DFT results

| formula | symmetry | system | functional | computed E_g (direct) [eV] | measured |
|---|---|---|---|---|---|
| rhombohedral Hf3Si4C7 | R3m | - | HSE06 | 1.738 | - |
| orthorhombic Al3ScN4 | Amm2 | -2.4% [010] uniaxial strain, lateral dimensions fixed | HSE06 | 4.457 | - |
| tetragonal Zn2Hg3Te5 | I-4m2 | - | HSE06 | 0.680 | - |
| rhombohedral Bi2ScNaO6 | R3 | +3% (0001) biaxial strain | SCAN0 | 2.389 | - |
| rhombohedral Na8SF6 | R-3 | with the lattice vectors of Ag8SF6 | HSE06 | 3.981 | - |
| Al3GaS4Se2 | Cm | on the lattice of Al3InS4Se2 | RS-DDH | 3.776 | - |
| monoclinic HgCs2GeS4 | C2 | with the lattice vectors of Cs2HgSnS4 | HSE06 | 2.942 | - |
| hexagonal RbCl | P63/mmc | - | DD-RSH-CAM | 8.291 | RbCl (NaCl type, Fm-3m): band gap 8.2 eV |
| tetragonal ZnMg4O5 | I4/mmm | - | revTPSS | 3.759 | - |
| tetragonal Pb3BaO4 | I4mm | [100] axis strained uniaxially by +0.75% | MN15-L | 2.484 | - |
| cubic SrKSb | F-43m | - | WC | 1.470 | - |
| orthorhombic HfGeO4 | Cmmm | +2% (001) biaxial strain | HSE06 | 3.301 | - |